1. first transition state in the aqueous cleavage of the Si-O bond of SiF-O at a corner of the cube Si8O12, whose other corners bear H (a cluster model of SiO2) by H3PO4, 3 further explicit waters, etchant at 1 mol/L, associative path; at this point: Si-O forms: B3LYP-D4/C-PCM distance between the central Si and the leaving O 1.625 angstrom, magnitude of the imaginary vibrational frequency 113 cm-1, length of the forming Si–O bond 2.189 angstrom, angle θ between the incipient bond and the bond to the leaving group (LG) 82 °
2. fourth intermediate in the aqueous cleavage of the Si-O bond of Si(OH)3-OAl(OH)3⁻ (a cluster model of a silicate of Al) by HF with H3O⁺, 3 further explicit waters, etchant at 1 mol/L, its parts already together, associative path; at this point: adduct: B3LYP-D4/C-PCM distance between the central Si and the leaving O 1.843 angstrom, internuclear separation R(Si–F) of the new bond 1.712 angstrom, bond angle between the newly attached and departing groups 179 °
3. the third intermediate in the aqueous cleavage of the Si-O bond of Si(OSiH3)2(OCH3)-OSiH3 (a cluster model of SiO2) by water, 3 further explicit waters, in pure water, associative path; at this point: adduct: B3LYP-D4/C-PCM distance between the central Si and the leaving O 1.709 angstrom
4. the second intermediate in the aqueous cleavage of the Si-O bond of Si(OH)-O at a bridgehead of the cage Si(OSiH2O)3SiH (a cluster model of SiO2) by acid hydrolysis with H3O⁺, 3 further explicit waters, etchant at 1 mol/L, associative path; at this point: adduct: B3LYP-D4/C-PCM distance between the central Si and the leaving O 1.930 angstrom
5. first transition state in the aqueous cleavage of the Si-O bond of Si(OSiH3)2(CH3)-OSiH3 (a cluster model of a low-k organosilicate) by F⁻, 3 further explicit waters, etchant at 1 mol/L, associative path; at this point: Si-F forms: B3LYP-D4/C-PCM distance between the central Si and the leaving O 1.698 angstrom, magnitude of the imaginary vibrational frequency 110 cm-1, length of the forming Si–F bond 2.231 angstrom, angle θ between the incipient bond and the bond to the leaving group (LG) 175 °
6. second intermediate in the aqueous cleavage of the Si-O bond of SiF3-OSiH3 (a cluster model of SiO2) by water (helped by F⁻), 3 further explicit waters, etchant at 1 mol/L, associative path; at this point: adduct: B3LYP-D4/C-PCM distance between the central Si and the leaving O 1.739 angstrom
7. first transition state in SiO2 etching by aqueous HF with H3O⁺, modeled as Si-O bond breaking in the Si(OSiH3)2(OH)-OSiH3 cluster, 3 further explicit waters, etchant at 1 mol/L, its parts already together, associative path; at this point: Si-F forms and H transfer: B3LYP-D4/C-PCM distance between the central Si and the leaving O 1.633 angstrom, magnitude of the imaginary vibrational frequency 167 cm-1, length of the forming Si–F bond 2.077 angstrom, angle θ between the incipient bond and the bond to the leaving group (LG) 83 °
8. transition state in the aqueous cleavage of the Si-O bond of Si(OSiH3)3-OSiH3 (a cluster model of SiO2) by water (helped by H3PO4), 3 further explicit waters, etchant at 1 mol/L, direct path with no adduct; at this point: Si-O forms, Si-O breaks and 4 H transfers: B3LYP-D4/C-PCM distance between the central Si and the leaving O 1.835 angstrom, magnitude of the imaginary vibrational frequency 565 cm-1, length of the forming Si–O bond 1.770 angstrom, angle θ between the incipient bond and the bond to the leaving group (LG) 178 °
9. third intermediate in the aqueous cleavage of the Si-O bond of SiF3-OSi(OH)3 (a cluster model of SiO2) by HF with acetic acid, 3 further explicit waters, etchant at 1 mol/L, its parts already together, associative path; at this point: adduct: B3LYP-D4/C-PCM distance between the central Si and the leaving O 1.958 angstrom
10. the second transition state in the aqueous cleavage of the Si-O bond of Si(OH)2-O in the ring Si(OH)2O(Si(OH)2O)3 (a cluster model of SiO2) by acid hydrolysis with H3O⁺, 3 further explicit waters, etchant at 1 mol/L, associative path; at this point: H transfer: B3LYP-D4/C-PCM distance between the central Si and the leaving O 1.842 angstrom, magnitude of the imaginary vibrational frequency 560 cm-1
11. second transition state in the aqueous cleavage of the Si-O bond of Si(OSiH3)2(CH3)-OSiH3 (a cluster model of a low-k organosilicate) by HF, 3 further explicit waters, etchant at 1 mol/L, associative path; at this point: Si-O breaks and H transfer: B3LYP-D4/C-PCM distance between the central Si and the leaving O 1.878 angstrom, magnitude of the imaginary vibrational frequency 466 cm-1
12. second transition state in the aqueous cleavage of the Si-O bond of SiF3-OSi(OH)3 (a cluster model of SiO2) by two HF, 3 further explicit waters, etchant at 1 mol/L, its parts already together, associative path; at this point: Si-F forms and H transfer: B3LYP-D4/C-PCM distance between the central Si and the leaving O 1.684 angstrom, magnitude of the imaginary vibrational frequency 71 cm-1, length of the forming Si–F bond 2.222 angstrom, angle θ between the incipient bond and the bond to the leaving group (LG) 82 °
13. intermediate in the aqueous cleavage of the Si-O bond of C8H24O4Si4 (SMILES C[Si]1(C)O[Si](C)(C)O[Si:1](C)(C)[O:2][Si](C)(C)O1, between its mapped atoms) by acid hydrolysis with H3O⁺, 3 further explicit waters, etchant at 1 mol/L, associative path; at this point: adduct: B3LYP-D4/C-PCM distance between the central Si and the leaving O 1.950 angstrom
14. second activated complex formed as HF splits the silicon–oxygen bond of Si(OSiH3)3-OH (a cluster mimicking SiO2) in aqueous solution, 3 further explicit waters, etchant at 1 mol/L, associative path; at this point: 2 H transfers: B3LYP-D4/C-PCM distance between the central Si and the leaving O 1.776 angstrom, magnitude of the imaginary vibrational frequency 439 cm-1
15. second transition state in the aqueous cleavage of the Si-O bond of SiF2-O in the ring SiF2O(SiH2O)2 (a cluster model of strained SiO2) by OH⁻, 3 further explicit waters, etchant at 1 mol/L, associative path; at this point: Si-O breaks: B3LYP-D4/C-PCM distance between the central Si and the leaving O 2.405 angstrom, magnitude of the imaginary vibrational frequency 90 cm-1
16. the first transition state in the aqueous cleavage of the Si-O bond of Si(NH2)3-OSiH3 (a cluster model of silicon oxynitride) by water, 3 further explicit waters, in pure water, associative path; at this point: Si-O forms and H transfer: B3LYP-D4/C-PCM distance between the central Si and the leaving O 1.718 angstrom, magnitude of the imaginary vibrational frequency 501 cm-1, length of the forming Si–O bond 2.023 angstrom, angle θ between the incipient bond and the bond to the leaving group (LG) 177 °
17. second intermediate in the aqueous cleavage of the Si-O bond of Si(OH)3-OSi(OH)3 (a cluster model of SiO2) by HF with H3O⁺, 3 further explicit waters, etchant at 1 mol/L, its parts already together, associative path; at this point: adduct: B3LYP-D4/C-PCM distance between the central Si and the leaving O 1.701 angstrom, internuclear separation R(Si–F) of the new bond 1.728 angstrom, bond angle between the newly attached and departing groups 177 °
18. first intermediate in the aqueous cleavage of the Si-O bond of SiF2-O in the ring SiF2O(SiH2O)4 (a cluster model of SiO2) by F⁻, 3 further explicit waters, etchant at 1 mol/L, associative path; at this point: adduct: B3LYP-D4/C-PCM distance between the central Si and the leaving O 1.657 angstrom
19. product complex of the gas-phase ligand exchange Ir(acac)(CO)2 + SiH3N(CH3)2 → Ir(N(CH3)2)(CO)2 + SiH3OC(CH3)(CHC(CH3)(O)), singlet; acac: acetylacetonate: ωB97X-D3(BJ) r(Si–O) for the bond made in the reaction 1.69 angstrom, MBO(Si–O) for the bond formed during the reaction 0.98
20. second activated complex formed as HF splits the silicon–oxygen bond of Si(OSiH3)2(OCH3)-OSiH3 (a cluster mimicking SiO2) in aqueous solution, 3 further explicit waters, etchant at 1 mol/L, associative path; at this point: H transfer: B3LYP-D4/C-PCM distance between the central Si and the leaving O 1.814 angstrom, magnitude of the imaginary vibrational frequency 343 cm-1
21. second transition state in the aqueous cleavage of the Si-O bond of Si(OSiH3)(OH)2-OSiH3 (a cluster model of SiO2) by HF2⁻ with NH4⁺, 3 further explicit waters, etchant at 1 mol/L, its parts already together, associative path; at this point: H transfer: B3LYP-D4/C-PCM distance between the central Si and the leaving O 1.841 angstrom, magnitude of the imaginary vibrational frequency 109 cm-1
22. first transition state in the aqueous cleavage of the Si-O bond of C6H18O3Si3 (SMILES C[Si]1(C)O[Si](C)(C)[O:2][Si:1](C)(C)O1, between its mapped atoms) by OH⁻, 3 further explicit waters, etchant at 1 mol/L, associative path; at this point: Si-O forms: B3LYP-D4/C-PCM distance between the central Si and the leaving O 1.666 angstrom, magnitude of the imaginary vibrational frequency 119 cm-1, length of the forming Si–O bond 2.422 angstrom, angle θ between the incipient bond and the bond to the leaving group (LG) 77 °
23. saddle point on the gas-phase reaction path from Si(CH3)3(OCH3) + Si(OH)2(OSiH3)2 to Si(CH3)3(OSi(OH)(OSiH3)2) + CH3OH, singlet path; second reactant: a molecular model of a geminal silanol; surface modeled: silica: ωB97X-D3(BJ) length of the Si-O bond being cleaved 1.88 angstrom, Si-O Mayer bond order (breaking bond) 0.67, length of the H-O bond being cleaved 1.45 angstrom, H-O Mayer bond order (breaking bond) 0.19, length of the forming Si–O bond 2.07 angstrom, BO_Mayer(Si–O) of the forming bond 0.49
24. reactant complex of the gas-phase reaction Si(CH3)3(N(CH3)2) + HOSiH2OSiH2OH → Si(CH3)3(OSiH2OSiH2OH) + HN(CH3)2, singlet; path: proton relay through the neighboring OH; second reactant: a molecular model of a pair of neighbouring silanols; surface modeled: silica: ωB97X-D3(BJ) r(Si–O) for the bond made in the reaction 4.75 angstrom, MBO(Si–O) for the bond formed during the reaction 0.00, r(H–N) for the bond made in the reaction 1.71 angstrom, MBO(H–N) for the bond formed during the reaction 0.12, r(H–O) for the bond made in the reaction 2.08 angstrom, MBO(H–O) for the bond formed during the reaction 0.05
25. third intermediate in the aqueous cleavage of the Si-O bond of SiF3-OAs(OH)2 (a cluster model of arsenic-doped oxide) by HF2⁻, 3 further explicit waters, etchant at 1 mol/L, associative path; at this point: adduct: B3LYP-D4/C-PCM distance between the central Si and the leaving O 1.642 angstrom
26. the first transition state in the aqueous cleavage of the Si-O bond of SiF3-OPO(OH)2 (a cluster model of phosphosilicate glass) by HF2⁻, 3 further explicit waters, etchant at 1 mol/L, associative path; at this point: Si-O forms and H transfer: B3LYP-D4/C-PCM distance between the central Si and the leaving O 1.607 angstrom, magnitude of the imaginary vibrational frequency 142 cm-1, length of the forming Si–O bond 2.348 angstrom, angle θ between the incipient bond and the bond to the leaving group (LG) 83 °
27. second transition state in the aqueous cleavage of the Si-O bond of Si(OH)3-OH by HF with HCl, 3 further explicit waters, etchant at 1 mol/L, its parts already together, associative path; at this point: 2 H transfers: B3LYP-D4/C-PCM distance between the central Si and the leaving O 1.672 angstrom, magnitude of the imaginary vibrational frequency 533 cm-1
28. the first transition state in the aqueous cleavage of the Si-O bond of Si(OH)3-OSi(OH)3 (a cluster model of SiO2) by HF, 3 further explicit waters, etchant at 1 mol/L, associative path; at this point: Si-F forms: B3LYP-D4/C-PCM distance between the central Si and the leaving O 1.638 angstrom, magnitude of the imaginary vibrational frequency 195 cm-1, length of the forming Si–F bond 2.225 angstrom, angle θ between the incipient bond and the bond to the leaving group (LG) 86 °
29. fourth intermediate in the aqueous cleavage of the Si-O bond of SiF3-OSi(NH2)3 (a cluster model of silicon oxynitride) by HF, 3 further explicit waters, etchant at 1 mol/L, associative path; at this point: adduct: B3LYP-D4/C-PCM distance between the central Si and the leaving O 2.014 angstrom
30. the second transition state in the aqueous cleavage of the Si-O bond of Si(OSiH3)2(CH3)-OSiH3 (a cluster model of a low-k organosilicate) by NH2OH (by its O), 3 further explicit waters, etchant at 1 mol/L, associative path; at this point: Si-O breaks and H transfer: B3LYP-D4/C-PCM distance between the central Si and the leaving O 2.429 angstrom, magnitude of the imaginary vibrational frequency 138 cm-1
31. first intermediate in the aqueous cleavage of the Si-O bond of Si(OH)F2-OSiH3 (a cluster model of SiO2) by water, 3 further explicit waters, in pure water, associative path; at this point: adduct: B3LYP-D4/C-PCM distance between the central Si and the leaving O 1.645 angstrom
32. the intermediate in the aqueous cleavage of the Si-O bond of Si(OSiH3)2(SiH3)-OSiH3 (a cluster model of silicon's native oxide) by OH⁻, 3 further explicit waters, etchant at 1 mol/L, associative path; at this point: adduct: B3LYP-D4/C-PCM distance between the central Si and the leaving O 1.814 angstrom